compound & space group & method & shortest Sb–X distance (X in the first shell) [Å] & distance from Sb to its farthest first-shell neighbor [Å] \\
\hline
Ga₃In₃Sb₂P₄ & Cm & r²SCAN & 2.602 & 2.816 \\
In₂CdGeSbAs₃ & Cm & r²SCAN & 2.629 & 2.805 \\